First-principles data

Task: estimate the optB88-vdW//rev-vdW-DF2 result for the reaction Ru(CH2CHCHCH2)(PhEt)* → Ru(PhEt)* + CH2CHCHCH2* on Ru(10-11) (PhEt: ethylbenzene) (remark: this method puts whole depositions too far uphill).
Answer: reaction energy (each species adsorbed separately) -0.18 eV